Relaxed structures from a DFT study of Si on P's site at the Ga core of the Lomer edge dislocation in GaP (F-43m)

They can include metastable forms and reference structures, such as a clean host or a free molecule. Learned potentials proposed many of the starting structures, and made any amorphous part.

The defect in the dipole's cell (Ga280P279Si, charge +1), relaxed in r2SCAN:
560
Lattice="19.1433 -19.3605 -1.9294 19.1434 19.3605 1.9258 0 0 15.4207" pbc="T T T"
Ga 19.161 -17.302 -0.003
P 17.355 -15.869 -0.003
P 21.175 -15.947 -0.007
Ga 19.663 -11.78 -0.005
Ga 23.503 -11.834 -0.009
Ga 15.911 -11.669 -0.001
Ga 12.146 -11.504 0
P 25.495 -10.471 -0.005
P 21.602 -10.404 -0.007
P 14.076 -10.256 -0.001
P 17.824 -10.34 -0.004
P 10.206 -10.249 0.002
Ga 8.289 -6.41 0.004
Ga 12.129 -6.409 0.001
Ga 15.881 -6.309 -0.003
Ga 19.599 -6.226 -0.004
Ga 23.453 -6.215 -0.004
Ga 27.378 -6.133 -0.004
Ga 31.319 -6.129 -0.003
P 10.203 -5.158 0.002
P 6.457 -5.013 0.005
P 13.96 -5.019 -0.002
P 17.663 -4.84 -0.003
P 21.472 -4.83 -0.003
P 25.355 -4.774 -0.004
P 33.341 -4.772 -0.003
P 29.347 -4.659 -0.003
Ga 9.01 -1.196 0.004
Ga 11.439 -1.187 0.001
Ga 5.293 -0.785 0.004
Ga 15.1 -0.785 -0.002
Ga 1.45 -0.722 -0.007
Ga 18.952 -0.713 -0.002
Ga 22.833 -0.669 -0.002
Ga 35.86 -0.671 -0.004
Ga 26.781 -0.575 -0.002
Ga 31.913 -0.575 -0.003
P 18.773 -18.651 1.924
Ga 21.407 -14.569 1.913
Ga 17.584 -14.51 1.923
P 23.418 -13.224 1.926
P 19.548 -13.149 1.921
P 15.836 -12.992 1.926
Ga 10.206 -8.96 1.929
Ga 14.072 -8.964 1.927
Ga 17.83 -9 1.923
Ga 21.604 -9.009 1.92
Ga 25.486 -9.037 1.921
P 8.269 -7.699 1.93
P 12.139 -7.698 1.928
P 15.95 -7.623 1.924
P 19.695 -7.596 1.922
P 23.533 -7.62 1.923
P 27.416 -7.57 1.923
Ga 10.23 -3.883 1.93
Ga 6.568 -3.702 1.932
Ga 13.857 -3.713 1.926
Ga 17.474 -3.483 1.925
Ga 21.29 -3.454 1.924
Ga 25.224 -3.375 1.924
Ga 33.471 -3.374 1.924
Ga 29.348 -3.227 1.924
P 8.459 -2.429 1.929
P 11.974 -2.428 1.929
P 4.9 -2.127 1.929
P 15.506 -2.123 1.926
P 19.29 -2.063 1.926
P 23.146 -2.032 1.925
P 35.547 -2.033 1.924
P 27.151 -1.927 1.925
P 31.544 -1.927 1.924
Ga 7.937 1.829 1.933
Ga 12.568 1.845 1.927
Ga 3.91 1.996 1.926
Ga 16.537 2.018 1.927
Ga 20.392 2.062 1.926
Ga 24.175 2.121 1.926
Ga 34.52 2.119 1.923
Ga 27.698 2.578 1.925
Ga 30.998 2.577 1.925
P 10.248 2.972 1.925
Si 5.995 3.295 1.915
P 14.439 3.332 1.927
P 18.381 3.445 1.927
P 22.195 3.496 1.927
P 25.756 3.776 1.926
P 32.939 3.775 1.925
P 29.348 4.125 1.926
Ga 8.274 7.399 1.924
Ga 12.146 7.413 1.926
Ga 16.064 7.554 1.927
Ga 19.901 7.592 1.927
Ga 23.647 7.694 1.927
Ga 27.41 7.858 1.927
P 10.207 8.877 1.926
P 14.065 8.901 1.926
P 17.964 8.972 1.927
P 21.738 9.031 1.928
P 25.479 9.105 1.928
Ga 16.1 13.149 1.927
Ga 19.953 13.138 1.927
Ga 23.677 13.06 1.93
P 18.079 14.532 1.926
P 21.889 14.522 1.927
Ga 19.164 -17.305 3.85
P 21.181 -15.927 3.848
Ga 19.662 -11.779 3.848
Ga 23.497 -11.818 3.845
P 21.595 -10.396 3.849
Ga 23.453 -6.215 3.85
P 7.412 0.49 3.848
P 17.361 -15.867 3.852
Ga 15.91 -11.669 3.853
Ga 12.146 -11.503 3.856
P 25.495 -10.466 3.85
P 14.076 -10.255 3.855
P 17.823 -10.339 3.851
P 10.206 -10.248 3.857
Ga 8.29 -6.411 3.857
Ga 12.129 -6.409 3.855
Ga 15.882 -6.31 3.852
Ga 19.6 -6.226 3.85
Ga 27.378 -6.132 3.851
Ga 31.319 -6.129 3.852
P 10.203 -5.158 3.856
P 6.458 -5.015 3.857
P 13.96 -5.02 3.853
P 17.664 -4.84 3.852
P 21.472 -4.83 3.852
P 25.355 -4.774 3.851
P 33.341 -4.772 3.852
P 29.348 -4.659 3.852
Ga 9.012 -1.202 3.863
Ga 11.439 -1.187 3.856
Ga 5.298 -0.786 3.856
Ga 15.101 -0.785 3.854
Ga 1.451 -0.722 3.863
Ga 18.952 -0.713 3.854
Ga 22.833 -0.669 3.853
Ga 35.861 -0.67 3.852
Ga 26.781 -0.575 3.853
Ga 31.914 -0.575 3.852
P 13.001 0.519 3.853
P 3.479 0.651 3.851
P 16.903 0.67 3.854
P 20.774 0.716 3.854
P 24.658 0.788 3.854
P 34.037 0.787 3.852
P 28.228 1.298 3.853
P 30.468 1.298 3.853
Ga 10.213 4.451 3.853
Ga 6.184 4.682 3.855
Ga 14.267 4.716 3.855
Ga 18.164 4.811 3.855
Ga 21.976 4.856 3.855
Ga 25.658 5.097 3.854
Ga 33.042 5.095 3.853
Ga 29.35 5.37 3.854
P 8.261 5.971 3.867
P 12.172 5.966 3.854
P 16.155 6.159 3.855
P 20.018 6.226 3.855
P 23.722 6.372 3.855
P 27.418 6.577 3.855
P 31.283 6.577 3.854
Ga 10.208 10.322 3.853
Ga 14.07 10.333 3.854
Ga 17.954 10.361 3.855
Ga 21.73 10.37 3.855
Ga 25.484 10.397 3.856
P 16.023 11.746 3.854
P 23.609 11.744 3.856
P 12.139 11.795 3.854
P 19.862 11.772 3.855
Ga 18.261 15.907 3.854
Ga 22.074 15.877 3.855
P 20.257 17.295 3.853
P 18.779 -18.648 5.78
Ga 21.399 -14.56 5.775
Ga 17.582 -14.508 5.779
P 23.41 -13.215 5.774
P 19.543 -13.144 5.777
P 15.835 -12.991 5.782
Ga 10.206 -8.959 5.785
Ga 14.072 -8.963 5.782
Ga 17.83 -9 5.779
Ga 21.603 -9.005 5.777
Ga 25.486 -9.033 5.776
P 8.269 -7.699 5.785
P 12.139 -7.697 5.782
P 15.95 -7.623 5.78
P 19.693 -7.594 5.778
P 23.532 -7.618 5.778
P 27.417 -7.568 5.779
Ga 10.228 -3.881 5.781
Ga 6.571 -3.704 5.784
Ga 13.855 -3.712 5.781
Ga 17.475 -3.483 5.779
Ga 21.29 -3.454 5.779
Ga 25.224 -3.375 5.779
Ga 33.472 -3.373 5.78
Ga 29.348 -3.226 5.779
P 8.459 -2.431 5.793
P 11.974 -2.427 5.785
P 4.905 -2.127 5.784
P 15.507 -2.124 5.781
P 19.29 -2.063 5.781
P 23.146 -2.032 5.78
P 35.548 -2.033 5.779
P 27.151 -1.927 5.78
P 31.544 -1.927 5.78
Ga 7.859 1.814 5.782
Ga 12.555 1.835 5.782
Ga 3.882 2 5.775
Ga 16.532 2.016 5.782
Ga 20.39 2.062 5.782
Ga 24.175 2.121 5.782
Ga 34.523 2.12 5.779
Ga 27.699 2.578 5.781
Ga 31 2.577 5.781
P 10.207 2.975 5.78
P 5.989 3.316 5.795
P 14.426 3.329 5.782
P 18.376 3.444 5.782
P 22.194 3.496 5.782
P 25.757 3.776 5.782
P 32.942 3.775 5.781
P 29.35 4.125 5.781
Ga 8.282 7.416 5.781
Ga 12.147 7.414 5.781
Ga 16.064 7.555 5.783
Ga 19.901 7.592 5.783
Ga 23.647 7.695 5.783
Ga 27.41 7.858 5.783
P 10.214 8.885 5.785
P 14.066 8.901 5.782
P 17.964 8.972 5.783
P 21.738 9.031 5.783
P 25.479 9.106 5.783
Ga 16.1 13.149 5.782
Ga 19.954 13.138 5.783
Ga 23.677 13.06 5.784
P 18.08 14.532 5.782
P 21.889 14.522 5.783
Ga 19.165 -17.303 7.707
P 17.362 -15.867 7.707
P 21.18 -15.925 7.705
Ga 19.659 -11.777 7.705
Ga 23.497 -11.815 7.703
Ga 15.909 -11.667 7.71
Ga 12.145 -11.502 7.711
P 25.492 -10.464 7.705
P 21.595 -10.396 7.703
P 14.074 -10.253 7.711
P 17.821 -10.338 7.707
P 10.205 -10.247 7.713
Ga 8.291 -6.409 7.712
Ga 12.128 -6.407 7.71
Ga 15.882 -6.309 7.708
Ga 19.599 -6.224 7.705
Ga 23.453 -6.213 7.706
Ga 27.378 -6.13 7.706
Ga 31.321 -6.127 7.707
P 10.204 -5.157 7.71
P 6.457 -5.014 7.713
P 13.961 -5.02 7.708
P 17.663 -4.84 7.707
P 21.472 -4.829 7.707
P 25.355 -4.772 7.707
P 33.342 -4.77 7.707
P 29.348 -4.658 7.707
Ga 9.009 -1.189 7.718
Ga 11.432 -1.186 7.712
Ga 5.314 -0.792 7.712
Ga 15.1 -0.786 7.709
Ga 1.457 -0.718 7.71
Ga 18.951 -0.713 7.709
Ga 22.833 -0.669 7.708
Ga 35.863 -0.671 7.707
Ga 26.782 -0.575 7.708
Ga 31.915 -0.575 7.707
P 7.419 0.498 7.71
P 12.998 0.516 7.71
P 3.507 0.661 7.708
P 16.902 0.67 7.709
P 20.773 0.716 7.709
P 24.658 0.788 7.709
P 34.04 0.788 7.707
P 28.229 1.297 7.708
P 30.47 1.298 7.708
Ga 10.205 4.447 7.707
Ga 6.159 4.7 7.713
Ga 14.262 4.714 7.709
Ga 18.162 4.811 7.71
Ga 21.975 4.856 7.71
Ga 25.658 5.097 7.709
Ga 33.042 5.096 7.708
Ga 29.35 5.37 7.709
P 8.249 5.963 7.708
P 12.165 5.965 7.708
P 16.151 6.158 7.71
P 20.016 6.225 7.71
P 23.721 6.372 7.71
P 27.417 6.577 7.71
P 31.282 6.578 7.71
Ga 10.21 10.327 7.71
Ga 14.07 10.333 7.709
Ga 17.954 10.361 7.71
Ga 21.73 10.37 7.711
Ga 25.484 10.397 7.711
P 16.023 11.746 7.71
P 23.61 11.744 7.711
P 12.14 11.797 7.71
P 19.862 11.771 7.71
Ga 18.259 15.903 7.711
Ga 22.078 15.877 7.711
P 20.257 17.29 7.713
P 18.778 -18.647 9.635
Ga 21.399 -14.559 9.634
Ga 17.583 -14.508 9.636
P 23.409 -13.214 9.629
P 19.543 -13.144 9.633
P 15.835 -12.991 9.637
Ga 10.205 -8.957 9.64
Ga 14.07 -8.961 9.638
Ga 17.829 -8.999 9.635
Ga 21.601 -9.003 9.63
Ga 25.486 -9.032 9.634
P 8.269 -7.695 9.642
P 12.136 -7.694 9.64
P 15.95 -7.623 9.635
P 19.692 -7.593 9.632
P 23.532 -7.618 9.633
P 27.416 -7.568 9.633
Ga 10.222 -3.883 9.64
Ga 6.572 -3.707 9.643
Ga 13.855 -3.712 9.636
Ga 17.475 -3.483 9.635
Ga 21.291 -3.454 9.635
Ga 25.224 -3.375 9.635
Ga 33.472 -3.374 9.635
Ga 29.348 -3.227 9.635
P 8.459 -2.435 9.637
P 11.972 -2.431 9.637
P 4.907 -2.129 9.639
P 15.507 -2.125 9.636
P 19.29 -2.064 9.636
P 23.146 -2.032 9.636
P 35.55 -2.032 9.635
P 27.151 -1.927 9.635
P 31.545 -1.927 9.635
Ga 7.864 1.823 9.635
Ga 12.556 1.834 9.637
Ga 3.882 2.006 9.635
Ga 16.531 2.016 9.637
Ga 20.39 2.062 9.637
Ga 24.174 2.121 9.637
Ga 34.524 2.12 9.634
Ga 27.699 2.578 9.636
Ga 31 2.578 9.636
P 10.207 2.978 9.635
P 5.989 3.314 9.631
P 14.425 3.33 9.637
P 18.376 3.444 9.637
P 22.193 3.496 9.637
P 25.757 3.776 9.637
P 32.943 3.775 9.636
P 29.35 4.125 9.636
Ga 8.271 7.41 9.635
Ga 12.143 7.412 9.636
Ga 16.062 7.554 9.637
Ga 19.901 7.593 9.638
Ga 23.647 7.695 9.638
Ga 27.41 7.859 9.638
P 10.207 8.879 9.636
P 14.063 8.9 9.637
P 17.962 8.971 9.638
P 21.738 9.031 9.638
P 25.479 9.107 9.639
Ga 16.1 13.148 9.638
Ga 19.954 13.138 9.638
Ga 23.678 13.059 9.639
P 18.079 14.531 9.638
P 21.89 14.521 9.638
Ga 19.164 -17.305 11.565
P 17.361 -15.867 11.563
P 21.18 -15.926 11.561
Ga 19.661 -11.778 11.563
Ga 23.494 -11.813 11.558
Ga 15.909 -11.668 11.564
Ga 12.145 -11.503 11.566
P 25.494 -10.465 11.559
P 21.594 -10.393 11.556
P 14.074 -10.254 11.565
P 17.822 -10.339 11.562
P 10.205 -10.247 11.567
Ga 8.29 -6.408 11.573
Ga 12.128 -6.406 11.57
Ga 15.882 -6.309 11.563
Ga 19.6 -6.226 11.562
Ga 23.453 -6.215 11.562
Ga 27.378 -6.132 11.562
Ga 31.319 -6.13 11.562
P 10.203 -5.155 11.57
P 6.458 -5.012 11.572
P 13.961 -5.02 11.564
P 17.664 -4.841 11.563
P 21.472 -4.83 11.563
P 25.355 -4.774 11.562
P 33.341 -4.772 11.562
P 29.348 -4.659 11.562
Ga 9.008 -1.189 11.56
Ga 11.433 -1.188 11.562
Ga 5.312 -0.79 11.565
Ga 15.1 -0.786 11.563
Ga 1.456 -0.717 11.565
Ga 18.951 -0.713 11.564
Ga 22.833 -0.669 11.563
Ga 35.862 -0.671 11.562
Ga 26.782 -0.575 11.563
Ga 31.915 -0.575 11.563
P 7.417 0.498 11.559
P 12.997 0.516 11.565
P 3.506 0.662 11.562
P 16.901 0.67 11.564
P 20.773 0.716 11.564
P 24.658 0.788 11.564
P 34.04 0.788 11.562
P 28.229 1.297 11.563
P 30.47 1.298 11.564
Ga 10.204 4.448 11.564
Ga 6.158 4.701 11.551
Ga 14.262 4.714 11.565
Ga 18.162 4.811 11.565
Ga 21.975 4.856 11.565
Ga 25.658 5.096 11.564
Ga 33.041 5.095 11.563
Ga 29.35 5.37 11.564
P 8.248 5.964 11.562
P 12.165 5.965 11.564
P 16.151 6.158 11.565
P 20.016 6.225 11.565
P 23.721 6.371 11.565
P 27.417 6.577 11.565
P 31.282 6.577 11.564
Ga 10.209 10.327 11.562
Ga 14.069 10.332 11.564
Ga 17.954 10.36 11.565
Ga 21.73 10.37 11.566
Ga 25.484 10.399 11.567
P 16.022 11.744 11.564
P 23.611 11.746 11.568
P 12.14 11.797 11.562
P 19.862 11.771 11.565
Ga 18.262 15.905 11.564
Ga 22.08 15.876 11.565
P 20.263 17.294 11.564
P 18.771 -18.65 13.49
Ga 21.406 -14.567 13.496
Ga 17.583 -14.509 13.492
P 23.414 -13.217 13.472
P 19.547 -13.149 13.489
P 15.836 -12.992 13.491
Ga 10.205 -8.96 13.495
Ga 14.072 -8.963 13.493
Ga 17.83 -9 13.49
Ga 21.604 -9.009 13.488
Ga 25.486 -9.037 13.49
P 8.269 -7.699 13.497
P 12.138 -7.698 13.494
P 15.95 -7.624 13.491
P 19.695 -7.596 13.489
P 23.533 -7.62 13.489
P 27.416 -7.57 13.489
Ga 10.228 -3.878 13.501
Ga 6.57 -3.7 13.503
Ga 13.856 -3.712 13.49
Ga 17.475 -3.483 13.49
Ga 21.29 -3.454 13.49
Ga 25.224 -3.375 13.49
Ga 33.471 -3.374 13.49
Ga 29.348 -3.227 13.49
P 8.459 -2.425 13.486
P 11.973 -2.426 13.493
P 4.902 -2.126 13.493
P 15.507 -2.124 13.491
P 19.29 -2.063 13.491
P 23.146 -2.032 13.491
P 35.547 -2.033 13.489
P 27.151 -1.927 13.491
P 31.544 -1.927 13.49
Ga 7.855 1.818 13.49
Ga 12.553 1.835 13.492
Ga 3.882 2.003 13.495
Ga 16.531 2.016 13.492
Ga 20.39 2.062 13.492
Ga 24.174 2.121 13.492
Ga 34.523 2.12 13.49
Ga 27.699 2.578 13.491
Ga 30.999 2.577 13.492
P 10.205 2.977 13.492
P 5.987 3.32 13.466
P 14.425 3.329 13.493
P 18.376 3.444 13.492
P 22.193 3.496 13.492
P 25.757 3.776 13.492
P 32.942 3.775 13.491
P 29.35 4.125 13.492
Ga 8.281 7.417 13.489
Ga 12.146 7.413 13.492
Ga 16.064 7.554 13.492
Ga 19.901 7.592 13.493
Ga 23.647 7.695 13.492
Ga 27.41 7.858 13.493
P 10.213 8.885 13.486
P 14.065 8.901 13.492
P 17.964 8.972 13.492
P 21.738 9.031 13.493
P 25.48 9.106 13.494
Ga 16.099 13.148 13.491
Ga 19.953 13.137 13.492
Ga 23.678 13.06 13.497
P 18.079 14.53 13.49
P 21.89 14.521 13.492
P 7.404 0.495 15.421
P 12.999 0.52 15.422
P 3.478 0.654 15.418
P 16.903 0.67 15.419
P 20.774 0.716 15.419
P 24.658 0.788 15.419
P 34.036 0.787 15.417
P 28.228 1.298 15.418
P 30.468 1.297 15.419
Ga 10.209 4.453 15.418
Ga 6.175 4.687 15.41
Ga 14.266 4.715 15.42
Ga 18.164 4.811 15.42
Ga 21.975 4.856 15.42
Ga 25.658 5.097 15.419
Ga 33.042 5.095 15.418
Ga 29.35 5.37 15.419
P 8.258 5.972 15.402
P 12.171 5.966 15.419
P 16.154 6.159 15.42
P 20.018 6.226 15.42
P 23.722 6.372 15.42
P 27.417 6.577 15.42
P 31.283 6.577 15.419
Ga 10.208 10.322 15.419
Ga 14.07 10.332 15.42
Ga 17.954 10.361 15.42
Ga 21.73 10.37 15.421
Ga 25.484 10.397 15.422
P 16.023 11.745 15.42
P 23.61 11.744 15.423
P 12.138 11.795 15.419
P 19.862 11.771 15.42
Ga 18.258 15.903 15.417
Ga 22.076 15.877 15.42
P 20.255 17.29 15.415
